Calculated properties

compound & symmetry & case & functional & remark & result \\
\hline
amorphous In-Ga-Zn oxide (In:Ga:Zn = 1:2:1) & - & Ga atom (bonded to 4 O; 3.05 Å from the defect) at interstitial H (charge -1; as a hydroxyl; nearest metals Ga at 2.4 Å, In at 2.5 Å, Ga at 3.0 Å, In at 3.3 Å and Ga at 3.3 Å) & HSE06 on r2SCAN geometries & such values missed their lab check; a learned potential made the glass; metals trap two of the electrons, and in HSE06 such forms are almost never as stable as charge +1; includes a lasting rearrangement of the glass & C_Q(⁷¹Ga) -5.3 MHz \\
gas-phase ion-pair formation e⁻ + HfCl(NMe2) → HfCl⁺ + NMe2⁻ + e⁻ & - & - & PBE0-D3(BJ)//ωB97X-D3(BJ) & not checked against measurements; the spin-orbit correction may lower a closed shell slightly too much & thermodynamic threshold energy at 0 K 10.52 eV \\
clean Au(111) & - & ordered monolayer of the thiol C4H10S (R-SH → RS* + ½ H2, R = butyl), molecules packed at 3.92 per nm², 2 to a cell & optB88-vdW on rev-vdW-DF2 geometries & not checked against measurements; noisy by about 0.05 eV; without the herringbone reconstruction & work function of the unfunctionalized surface 5.51 eV \\
diamond cubic Si & Fd$\bar{3}$m, no. 227 & nearest-neighbor $\mathrm{S_{Si}}$–$\mathrm{O_{i}}$ pair, charge 0, Cs symmetry, local vibrational mode: the highest of 2, an asymmetric Si-O-Si stretch & RPBE at r2SCAN's lattice & - & harmonic mode frequency ω (64-site supercell, Brillouin zone sampled at one point) 895 cm^-1 \\
Hf-doped wurtzite AlN with Hf on 6.25% of cation sites and charge-compensating vacancies on 2.08% of cation sites & - & (0001) film, equibiaxial strain -3%, one SQS realization, cell contents Al$_{44}$Hf$_{3}$N$_{48}$ & r2SCAN meta-GGA & the same calculation in r2SCAN+rVV10 missed its lab check & in-plane optical dielectric constant (perpendicular to c) 4.35; electronic dielectric constant along [0001] 4.59 \\
gaseous ZrCl3(acac) & - & acac: acetylacetonato & PBE0-D3(BJ) & - & electric dipole moment 7.89 D; orbital energy of the HOMO -8.01 eV; calculated frontier orbital energy gap 5.31 eV; ZPVE 306.0 kJ mol⁻¹; standard molar entropy S°_m(298 K) 512 J/(mol K); harmonic frequency of the mode with the highest IR intensity 1645 cm^-1 \\
H$_{3}$O⁺-promoted hydrolysis of the Si–O bond in the Al silicate model cluster Si(OH)$_{3}$-OAl(OH)$_{2}$(H$_{2}$O) in water & - & plus 3 explicit H2O, etchant conc. 1 M, proceeding associatively & r2SCAN-D4/SMD//B3LYP-D4 & this method missed its lab check; the change with temperature is unreliable; the metal has fewer neighbors than in many solids, so may react far more easily than its film; the metal may hold too few waters; forms with a further bridge, which can be much lower, were left out & common logarithm of the transition-state theory (TST) rate per bond per second in 1 molar etchant at 80 °C 1.7; common logarithm of the transition-state theory (TST) rate per bond per second in 1 molar etchant at 160 °C 2.6 \\
gaseous FeF(CO)2 & - & name: dicarbonylfluoroiron & ωB97M-V//ωB97X-D3(BJ) & a ground state's spin is unsure & electronic energy difference E(doublet) − E(quartet) 0.28 eV \\
Ru(0001), with a full layer of H in fcc hollows & - & N atom (bonded to 2 H and N, and to Ru of the surface) of intact adsorbed N2H4, coverage 0.99 per nm² & r2SCAN ΔSCF on r2SCAN+rVV10 geometries & - & N 1s core-level binding energy relative to E$_{F}$ (calibrated against one experimental peak) 400.33 eV \\
NH$_{3}$-facilitated water attack on cluster-modeled SiO$_{2}$ (Si(OSiH$_{3}$)$_{2}$F-OSiH$_{3}$) with Si-O bond rupture in an aqueous medium & - & plus 3 explicit H2O, etchant conc. 1 M, proceeding associatively & ωB97M-V/SMD//B3LYP-D4 & this method missed its lab check & ΔE$_{elec}$ of the reactant complex vs. separated reactants -40.3 kJ mol⁻¹; electronic energy change from the isolated reactants to the first TS (silicon–oxygen bond formation and hydrogen transfer) -18.1 kJ mol⁻¹; ΔE$_{elec}$ of the first intermediate (adduct) vs. separated reactants -78.0 kJ mol⁻¹; E$_{el}$(TS2, 2 H transfers) − E$_{el}$(separated reactants) -14.8 kJ mol⁻¹; electronic energy of the adduct intermediate IM2 with respect to the separated reactants -19.4 kJ mol⁻¹; relative electronic energy of intermediate 3 (adduct, separated reactants as zero) -22.4 kJ mol⁻¹ \\
wz-AlN:B,Y with 16.7% B and 16.7% Y as percentages of all cation sites & - & σ = 0, single SQS configuration, Al$_{32}$B$_{8}$Y$_{8}$N$_{48}$ & HSE06 hybrid DFT & this method missed its lab check & calculated band gap E$_{g}$ (counting any defect levels) 3.47 eV \\
surface decomposition of CH$_{3}$Br* to CH$_{3}$* + Br* on the Si termination of tetragonal-phase MoSi$_{2}$(112) & - & - & optB88-vdW//rev-vdW-DF2 & not checked against measurements & reaction energy for separately adsorbed reactants and products -2.30 eV \\
bare NiAl(110) & - & Si atom (bonded to 4 I) of intact adsorbed SiI4, coverage 1.08 per nm² & r2SCAN+rVV10 & at best metastable, as a reacted form is lower & min. Si-I bond distance 2.45 Å; longest Si–I bond length 2.58 Å; vertical offset Δz from the highest non-H atom of the pre-adsorption surface 4.2 Å \\
Ir$_{3}$Ge$_{7}$ & Im$\bar{3}$m, no. 229 & geometry optimized at the r²SCAN level & r2SCAN meta-GGA & - & ballistic conductance per unit area across the (001) plane 0.0559 ×10¹⁵ S/m²; ballistic conductance per unit area across the (110) plane 0.0545 ×10¹⁵ S/m²; ballistic conductance per unit area across the (111) plane 0.0546 ×10¹⁵ S/m² \\
interstitial F in the subsurface of Si-terminated Mo$_{3}$Si(110) & - & F coverage of 1.5 atoms/nm², most favorable site 2.15 to 4.3 Å beneath the surface & rev-vdW-DF2 & - & Δr$_{max}$ (host atoms) 0.55 Å; lattice distortion energy of the host 2.04 eV \\
monoclinic ZrO$_{2}$ & - & $\mathrm{La_{Zr}}$, q = +1, S = 1, approximate C1 symmetry & DD-PBE0 on HSE06 geometries & a lower, rearranged state exists & total lanthanum spin population 0.04 electrons; total oxygen spin population 2.03 electrons; total zirconium spin population -0.07 electrons \\